compound  symmetry  case  functional  remark  surface energy per unit area [J/m²]
(0 1 0)-oriented monoclinic CdMgSeTe surface  Cc, #9  8.8 Å thick layer  TM  doubtful: it includes the strain energy of another functional's geometry  0.4
(1 1 0)-oriented tetragonal NiSe surface  P4$_2$/mnm, #136  9.1 Å thick layer  PET-OMat-S (machine-learned potential)  -  1.0